DFT results

Calculations on In replacing Ge at the coherent twin interface with (111) twin plane in Ge (space group Fd-3m) (net charge -1, measured from its energy on the bulk site) with HSE06 on r2SCAN geometries (VASP) (remark: not checked against measurements) yield a site energy ΔE in a hexagonal (ABA) stacking environment, 1.2 Å from the central plane of the planar defect of -0.024 eV and an E_seg (cubic stacking, 2.1 Å from the fault midplane) of 0.001 eV.

Calculations on oxygen-site carbon adjacent to silicon-site magnesium in alpha-quartz O2Si (space group P3221) (charge 0, spin 1, about C1 symmetry, nucleus: O with 2 Si at 1.61 to 1.62 Å, 3.09 Å from the atom with the most spin) with DD-PBE0 on HSE06 geometries (remark: the ground state is unsure) yield an a_iso(¹⁷O) of -5.12 MHz, an A_dip(¹⁷O) (A∥ = A_iso + 2A_dip) of -1.00 MHz, a ¹⁷O quadrupole coupling constant of -5.57 MHz and a Voronoi atomic spin population ρ of 0.016 electrons.

Calculations on an ordered monolayer of the phosphonic acid C12H24F3O3P (R-PO(OH)2 → RPO3H* + ½ H2, R = 12,12,12-trifluorododecyl) on clean copper (111) surface (areal density 3.64 nm⁻², 1-molecule supercell) with rev-vdW-DF2 (remark: this kind of calculation missed its lab check; such changes were mostly too negative) yield a change in work function after coating (Δφ) of 0.30 eV.

Calculations on the reaction Mo(MeCp)(CO)2(NO) → O* + C8H7MoNO2* (Mo(MeCp)(CO)2(NO) = dicarbonyl(methylcyclopentadienyl)(nitrosyl)molybdenum) at a full inhibitor layer of acetylacetone (enol) (bound by Hacac → C5H7O2* + ½ H2; 3.3 per nm²) on pristine Mo(110) (surface cell area 1.54 nm², p = 10 Pa) with transition-state theory on rev-vdW-DF2//r2SCAN+rVV10 (remark: not checked against measurements; a higher saddle may lie on the way; the inhibitors move aside, over an unknown barrier; with estimated vibrations) yield an Arrhenius activation energy for reaction from the adsorbed state (250 °C) of 2.34 eV, a base-10 logarithm of the unimolecular rate constant from the adsorbed state in s⁻¹ at 250 °C of -13.0 and a log10 γ (γ = reaction probability per collision) at 250 °C of -26.7.

Calculations on a C atom (in C3H5O2; bonded to 3 H and C) of reacted EtCOOH (split into C3H5O2 (on Ta) and H (on Ta)) on bare cubic TaN(100), distorted (coverage 0.65 per nm²) with r2SCAN on r2SCAN+rVV10 geometries (remark: the thin slab distorts; the surface is metastable, as it has a lower form; other products may be lower) yield a ground-state q_Bader(C) of 0.07 e.

With rev-vdW-DF2, we obtain for the band of the scissor of NH2 bonded to Si (3 modes per cell) at the reacting site after the step N-H* + Hf(MeCp)2Me(OMe) → N-Hf(MeCp)2(OMe)* + CH4 on β-Si3N4(0001) with 6.0 NH2/nm² and 6.0 NH/nm² (1.5 nm² per periodic cell) (remark: such values missed their lab check in r2SCAN+rVV10; the product may have lower forms) an intensity-weighted average harmonic wavenumber of 1474 1/cm.

Calculations on the gas-phase dissociative electron attachment e⁻ + AsH2Me → AsHMe⁻ + H with B2GP-PLYP-D3(BJ)//ωB97X-D3(BJ) (remark: not checked against measurements) yield a thermochemical threshold at 0 K of 2.17 eV.

Calculations on a slab model of the monoclinic HfO2 (110) surface (P21/c, free-standing, 6 cation layers) (before adsorption) with HSE06 on r2SCAN+rVV10 geometries (remark: not checked against measurements; the k-mesh can miss a band edge) yield a χ (bulk CBM, two-surface average) of 1.18 eV.

Calculations on the gas-phase dissociation Zr(OEt) → Zr + OEt with PBE0-D3(BJ)//ωB97X-D3(BJ) (remark: not checked against measurements; an atom's spin-orbit lowering may be too small; a structure keeps a stray imaginary mode) yield a bond strength (BDE, 0 K) of 4.70 eV.

Calculations on Si-substituted InP (F-43m, In-site dopant fraction 6.25%, dopant concentration 1.2×10²¹ cm⁻³) (non-SOC calculation, ordered array of charge-neutral dopants, undoped r2SCAN+rVV10 cell parameters) with DFT-r2SCAN (remark: the same calculation in HSE06 missed its lab check; the sampled k-points may miss some valleys) yield an upward shift of the absorption onset energy (pristine host, same electron density, uniform neutralising background) of 1.107 eV, an optical effective mass of the undoped host with the same number of electrons added in a jellium background of 0.300 mₑ and an unscreened ωp of the jellium-compensated pristine host at equal electron concentration of 2.37 eV.

With HSE06 on r2SCAN geometries, we obtain for an O atom (bonded to 3 In and 1 Zn; to 2 In and 1 Zn without the defect; 2.47 Å from the defect) at interstitial H (charge -1; as a hydroxyl; nearest metals Zn at 2.6 Å, In at 2.7 Å, In at 2.8 Å, Zn at 2.9 Å and In at 3.1 Å) in non-crystalline In-Zn oxide of metal composition In:Zn = 2:1 (remark: such values missed their lab check; a learned potential made the glass; it may ionize in a larger cell; metals trap two of the electrons, and in HSE06 such forms are almost never as stable as charge +1) a ¹⁷O C_Q of 4.04 MHz.

With r2SCAN+rVV10//rev-vdW-DF2, we obtain for NH(ads) → H(ads) + N(ads) on Rh(111) at 6.0 nm⁻² NH precoverage (slab cell with a surface area of 1.01 nm²) (remark: not checked against measurements; the layer rearranges into a higher form than its reference, and a lower one may exist; the slab's lower magnetic state isn't used) a surface reaction energy ΔE, each adsorbate in its own cell of 0.02 eV.

Calculations on the gas-phase reaction InCl2(NHiPr) → InCl2(NH2) + propene with transition-state theory on r2SCAN-D4//PBE0-D3(BJ) (remark: not checked against measurements) yield a log10 of the HPL rate constant k∞ in s⁻¹ at 200 °C of -12.6, a log10 of the HPL rate constant k∞ in s⁻¹ at 300 °C of -8.0 and a log10 of the HPL rate constant k∞ in s⁻¹ at 400 °C of -4.8.

With DFT-r2SCAN, we obtain for substitutional hydrogen on an oxygen site, H_O, in amorphous indium gallium zinc oxide (In:Ga:Zn = 2:1:2) (charge: -1, H–In bond: 1.87 Å, H–Zn bond: 1.93 Å, nearest O to H: 2.58 Å) (remark: a learned potential made the glass; this method's wavenumbers just missed their lab check) an ω_max of H (harmonic) of 1314 1/cm and a net atomic charge of H from Bader analysis of -0.45 e.

With HSE06 ΔSCF on r2SCAN geometries, we obtain for sulfur-site chlorine in 2H-MoS2 (space group P63/mmc) (2H polytype, at the measured lattice, charge +1, atom: Mo with 5 S at 2.39 to 2.40 Å and 1 Cl at 2.47 Å, 2.5 Å from the defect) (remark: such values missed their lab check, which had only other elements) a Mo 3d BE shift vs. pristine crystal of 0.62 eV.

With transition-state theory with Eckart tunneling on r2SCAN-D4//ωB97X-D3(BJ), we obtain for the gas-phase reaction Al(CH3)3 + Si(OCH3)(OSiH3)3 → Al(CH3O)(CH3)2 + Si(CH3)(OSiH3)3 (second reactant: a molecular model of a methoxy group; surface modeled: silica) (remark: not checked against measurements) a log₁₀ of the rate coefficient in cm³ molecule⁻¹ s⁻¹ at 100 °C in the high-pressure limit of -20.3, a log₁₀ of the rate coefficient in cm³ molecule⁻¹ s⁻¹ at 200 °C in the high-pressure limit of -19.6, a log₁₀ of the rate coefficient in cm³ molecule⁻¹ s⁻¹ at 300 °C in the high-pressure limit of -19.0 and a log₁₀ of the rate coefficient in cm³ molecule⁻¹ s⁻¹ at 400 °C in the high-pressure limit of -18.6.

With optB88-vdW//rev-vdW-DF2, we obtain for CH2CCHC(CH2)OH/ScSi(010) (Sc/Si-terminated, axis convention c < a < b) (remark: the same calculation in rev-vdW-DF2 missed its lab check) an adsorption energy (negative values indicate binding) of -3.10 eV and a formation energy relative to CH4(g), H2O(g) and H2(g) of 4.56 eV.

Calculations on Ge on C's site next to O on C's site in C (space group Fd-3m) (in its lowest form at each charge) with DFT-HSE06 yield a relaxation volume (charge state +1, electron reservoir at the VBM) of 12.8 Å3, a relaxation volume (charge state +1, electron reservoir at the CBM) of 13.6 Å3, a minimum dE_f/dε over defect orientations for biaxial tensile strain in the (001) plane, q = +1, EF at the VBM of -717 meV/%, a (dE_f/dε_∥)_max over orientations, (001) biaxial strain, tension positive, q = +1, EF = E_VBM of -547 meV/%, a minimum ∂E_form/∂ε over orientations, uniaxial tension along [110] with lateral relaxation, charge state +1, Fermi level at Ev of -458 meV/% and a maximum strain derivative of the defect formation energy over orientations, uniaxial tension along [110], charge state +1, Fermi level at the VBM of -252 meV/%.

With detailed balance with unit sticking on rev-vdW-DF2, we obtain for CH3I adsorbed on Ru/Si-terminated CsCl-type RuSi(110) (remark: this method missed its lab check on binding energies) a log10 of the desorption rate constant in s⁻¹ at 200 °C of 7.0, a log10 of the desorption rate constant in s⁻¹ at 300 °C of 8.4 and a log10 of the desorption rate constant in s⁻¹ at 400 °C of 9.3.

With CCSD(T)//ωB97X-D3(BJ), we obtain for the gas-phase DEA pathway from WO2(NH2) to the fragment anion NH2⁻ and its neutral counterpart WO2 (remark: not checked against measurements) a thermochemical threshold at 0 K of 3.82 eV.

With HSE06 ΔSCF on r2SCAN+rVV10 geometries, we obtain for an O atom (bonded to C, and to Al of the surface; accepting an H bond from O) of intact adsorbed acetylacetone (enol) on bare alpha-Al2O3 (0001) (adsorption density 0.73 nm⁻²) (remark: not checked against measurements; at best metastable, as a reacted form is lower; less sure, as electrons probably drifted into a level that the hole pulls down) an O 1s binding energy minus that of O bonded to C in gaseous acetylacetone of 0.86 eV.

Calculations on iPrOH adsorbed on bare monoclinic ZrO2(-111) (adsorbed as the whole molecule, 0.75 per square nanometre) with r2SCAN+rVV10 yield a net Bader charge of the adsorbate of 0.00 e and a vacuum level shift ΔE_vac due to adsorption of -0.49 eV.

With r2SCAN+rVV10, we obtain for Gd,Ta-codoped polar orthorhombic Hf0.5Zr0.5O2 (Pca2₁) with 12.5% Gd and 12.5% Ta on the cation sites (stress-free, one Hf12Zr12Gd4Ta4O64 SQS, monodomain, 1 = long axis, 3 = polarization direction with fluorite as the nonpolar reference) (remark: not checked against measurements) an elastic modulus C11 of 344 GPa, an elastic modulus C22 of 379 GPa, an elastic modulus C33 of 354 GPa, an elastic modulus C23 of 123 GPa, an elastic modulus C13 of 101 GPa and an elastic modulus C12 of 137 GPa.

With DFT-r2SCAN, we obtain for an O atom (bonded to 1 In and 2 Ga; 3.10 Å from the defect) at interstitial H (charge -1; as H on metal; nearest metals In at 1.7 Å, Ga at 3.1 Å, Ga at 3.5 Å, Zn at 3.7 Å and Ga at 3.7 Å) in amorphous InGaZnO4 with a low mass density of 5.24 g cm⁻³ (remark: not checked against measurements; a learned potential made the glass; usually not the lowest form at this charge; without the cell's charged background, about 0.2 eV higher per unit of positive charge; with the core hole its sign may differ) an initial-state contribution to the O 1s binding energy shift from the average over O atoms in the defect-free film of 0.49 eV and an initial-state O 1s core-level shift (CLS) from the same atom's binding energy in the pristine structure of 0.19 eV.